Computed values

r²SCAN gives IrSc$_{2}$O$_{5}$ in #10 a ΔE$_{f}$ of -2.68 eV/atom.

r²SCAN gives RuCaSrH$_{6}$ in #216 a cell volume per atom of 11.3 Å3/atom.

r²SCAN+rVV10 predicts that Fe$_{2}$NiSe$_{3}$ in #59 has a net magnetization of 0.00 μB per atom.

r²SCAN+rVV10 predicts that ScNdTe$_{3}$ in #12 (no spin) has a ΔE$_{f}$ of -1.58 eV/atom.

r²SCAN predicts that MoW$_{2}$N$_{5}$ in #194 has a density of 8.53 g cm⁻³, a cohesive energy of the solid of 5.94 eV/atom and an electronic DOS g(E$_{F}$) of 0.33 per eV per atom.

r²SCAN+rVV10 gives VNbO$_{4}$F$_{2}$ in #1 an energy relative to the most stable decomposition products of 9 meV/atom.

r²SCAN gives the (112) surface of Mg2AsBr in I-42d a γ$_{surf}$ of 0.45 J m⁻².

r²SCAN+DMFT at 600 K, paramagnetic gives VB$_{2}$O$_{4}$ in #15 (double counting: following, bands: r2scan, kelvin: 600) a PM-phase electronic gap within DMFT of 3.8 eV, a largest persistent on-site moment along one axis in the paramagnetic DMFT solution of 2.92 Bohr magnetons and a highest DMFT-calculated instantaneous local moment along the quantization axis of 2.98 Bohr magnetons.